Simulation summary

With r2SCAN+U, we obtain for Fe2CaBa3O9 (space group #194) a largest spin moment within a sphere of 2.55 μB and a best other order less best altermagnet of -8.7 meV per magnetic atom.
With r2SCAN, we obtain for NpZrN2Te (space group P21/m) a largest spin moment within a sphere of 2.53 μB.
Calculations on AuNiSe2 (space group #11) with r2SCAN yield a largest spin moment within a sphere of 0.81 μB.
With r2SCAN, we obtain for Sn3RhLa3 (space group #12) a largest spin moment within a sphere of 0.21 μB.
Calculations on Ti6CrS12 (space group #12) with r2SCAN yield a largest spin moment within a sphere of 3.03 μB.
Calculations on UFrBr6 (space group #166) with r2SCAN+U yield a largest spin moment within a sphere of 1.25 μB.
Calculations on FeTl2Cl4 (space group #4) with r2SCAN+U+rVV10 yield a largest spin moment within a sphere of 3.46 μB, a mean spin splitting in the top 1 eV of filled states of 0.010 eV, a mean spin splitting in the bottom 1 eV of empty states of 0.012 eV and a best other order less best altermagnet of -0.3 meV per magnetic atom.
With r2SCAN, we obtain for IrCeSb (space group #62) a largest spin moment within a sphere of 0.79 μB and a best other order less best altermagnet of -4.3 meV per magnetic atom.
With r2SCAN, we obtain for GaAuV6 (space group #200) a largest spin moment within a sphere of 1.09 μB.
Calculations on FeSc2SnO6 (space group P1) with r2SCAN+U yield a largest spin moment within a sphere of 3.42 μB.
With r2SCAN+rVV10, we obtain for Hf2MnNa2Se6 (space group #12) a largest spin moment within a sphere of 4.41 μB.
Calculations on AlFeZr4 (space group #124) with r2SCAN yield a largest spin moment within a sphere of 2.19 μB.
Calculations on Ni9Fe2W (space group #123) with r2SCAN yield a largest spin moment within a sphere of 3.25 μB.
With r2SCAN, we obtain for AlIr2Co2Ti2Mg (space group #115) a largest spin moment within a sphere of 1.26 μB and a best other order less best altermagnet of -1.1 meV per magnetic atom.
Calculations on CaCm2H8 (space group Immm) with r2SCAN yield a largest spin moment within a sphere of 6.28 μB.
With r2SCAN, we obtain for ordered Rb1.5Na0.5OsO4 (space group #164) a largest spin moment within a sphere of 0.65 μB.
With r2SCAN, we obtain for Zr2PuLi2S6 (space group #12) a largest spin moment within a sphere of 4.78 μB.
With r2SCAN+U, we obtain for PdNi6O8 (space group #225) a largest spin moment within a sphere of 1.67 μB and a best other order less best altermagnet of -74 meV per magnetic atom.
Calculations on Ru2MnLa2 (space group #71) with r2SCAN yield a largest spin moment within a sphere of 3.78 μB.
Calculations on Nb2Fe3Zn (space group P63/mmc) with r2SCAN yield a largest spin moment within a sphere of 2.39 μB and a best other order less best altermagnet of -261 meV per magnetic atom.
Calculations on WGa2MnO8 (space group #65) with r2SCAN+U yield a largest spin moment within a sphere of 2.59 μB.
Calculations on TaCrRh6 (space group P4/mmm) with r2SCAN yield a largest spin moment within a sphere of 2.75 μB.
Calculations on V2MoS6 (space group C2/m) with r2SCAN+rVV10 yield a largest spin moment within a sphere of 0.58 μB.
With r2SCAN+U+rVV10, we obtain for Mn2Cs3Br7 (space group #139) a largest spin moment within a sphere of 4.52 μB.